Calculated properties

According to DFT-r2SCAN, the (001) facet of BaN$_2$ (#15) (a half-occupied layer of N termination above a half-occupied layer of N and Ba) has a change in distance of the outermost N atoms from the slab midplane on relaxation of -0.33 Å.
According to DFT-r2SCAN, the (010) facet of alpha-Zn$_3$V$_2$O$_8$ (a half-occupied layer of ZnO$_2$ termination above VO$_2$) has a change in distance of the outermost Zn atoms from the slab midplane on relaxation of -0.65 Å.
At the DFT-r2SCAN level, the (111) facet of tulameenite (FePt$_2$Cu) (FePt$_2$Cu termination above FePt$_2$Cu) shows a change in distance of the outermost Pt atoms from the slab midplane on relaxation of -0.04 Å, a change in distance of the outermost Fe atoms from the slab midplane on relaxation of -0.04 Å and a change in distance of the outermost Cu atoms from the slab midplane on relaxation of 0.05 Å.
At the DFT-r2SCAN level, the (001) facet of Zr$_3$Co (#63) (Zr termination above ZrCo) shows a change in distance of the outermost Zr atoms from the slab midplane on relaxation of -0.35 Å.
At the DFT-r2SCAN level, the (100) facet of Al$_2$TeO$_6$ (#136) (3 O termination above Al$_2$Te) shows a change in distance of the outermost O atoms from the slab midplane on relaxation of 0.11 Å.
According to r2SCAN+rVV10, the (131) facet of CaLa$_5$Te$_6$ (#12) (CaLa$_5$Te$_6$ termination above CaLa$_5$Te$_6$) has a change in distance of the outermost La atoms from the slab midplane on relaxation of -0.23 Å and a change in distance of the outermost Ca atoms from the slab midplane on relaxation of -0.14 Å.
According to r2SCAN+rVV10, the (001) surface of BaPdSb2 (Cmcm) (ending in BaPdSb2 over BaPdSb2) has a change in distance of the outermost Ba atoms from the slab midplane on relaxation of -0.06 Å, a change in distance of the outermost Pd atoms from the slab midplane on relaxation of -0.30 Å and a change in distance of the outermost Sb atoms from the slab midplane on relaxation of -0.01 Å.
At the DFT-r2SCAN level, the (201) facet of melilite-type Sr$_2$ZnGe$_2$OS$_6$ (S termination above S) shows a change in distance of the outermost S atoms from the slab midplane on relaxation of -0.11 Å.
According to r2SCAN+rVV10, the (20$\bar{1}$) facet of CsAg$_3$Se$_2$ (#12) (Ag termination above AgSe) has a change in distance of the outermost Ag atoms from the slab midplane on relaxation of -0.61 Å.
At the DFT-r2SCAN level, the (01$\bar{1}$1) facet of Yb$_2$O$_2$(CN$_2$) (#164) (O termination above N) shows a change in distance of the outermost O atoms from the slab midplane on relaxation of -0.02 Å.
According to DFT-r2SCAN, the (110) surface of Ta4WMn (P4/mmm) (ending in Ta4WMn over Ta4WMn) has a change in distance of the outermost W atoms from the slab midplane on relaxation of 0.02 Å and a change in distance of the outermost Mn atoms from the slab midplane on relaxation of -0.27 Å.
At the DFT-r2SCAN level, the (010) facet of CaLaTi$_2$O$_6$ (#31) (2 O termination above Ca) shows a change in distance of the outermost O atoms from the slab midplane on relaxation of -0.26 Å.
At the DFT-r2SCAN level, the (101) facet of MoSi2-type Au$_2$Al (#139) (a half-occupied layer of Al termination above Au) shows a change in distance of the outermost Al atoms from the slab midplane on relaxation of -0.42 Å.
At the r2SCAN+rVV10 level, the (100) facet of Ca$_5$Sn$_2$As$_6$ (#55) (a half-occupied layer of Ca termination above As) shows a change in distance of the outermost Ca atoms from the slab midplane on relaxation of -0.42 Å.
According to r2SCAN+rVV10, the (110) facet of C$_{16}$H$_{14}$CaN$_2$O$_4$ (#15) (a half-occupied layer of H termination above H) has a change in distance of the outermost H atoms from the slab midplane on relaxation of 0.01 Å.
According to DFT-r2SCAN, the (10$\bar{1}$0) facet of BaZn(CO$_3$)F$_2$ (#176) (a half-occupied layer of Ba termination above O) has a change in distance of the outermost Ba atoms from the slab midplane on relaxation of -0.27 Å.